Calculated properties

formula, symmetry, functional, result
BaAgAuIn, "R3m, #160", r²SCAN, states at the Fermi level per eV per atom of its element (Ba 5d) 0.59; states at the Fermi level per eV per atom of its element (Ag 4d) 0.063; states at the Fermi level per eV per atom of its element (Au 5d) 0.097; states at the Fermi level per eV per atom of its element (In 5s) 0.048; states at the Fermi level per eV per atom of its element (In 5p) 0.99
hexagonal close-packed Tc, -, r²SCAN, width of hyperbolic range 0.00 eV; mean interband ε2 from 800 to 2500 nm 57